First-principles data

amorphous indium gallium zinc oxide with an atomic ratio of In:Ga:Zn = 2:1:1, Zn atom (bonded to 4 O; 3.00 Å from the defect) at an O vacancy (charge 0; the missing O was bonded to 1 Ga and 2 Zn; nearest metals Ga at 1.6 Å, Zn at 1.6 Å, Zn at 2.8 Å, Zn at 3.0 Å and Zn at 3.3 Å) by r2SCAN (remark: such values missed their lab check; a learned potential made the glass) => ⁶⁷Zn C_Q -20.0 MHz, EFG asymmetry parameter η 0.74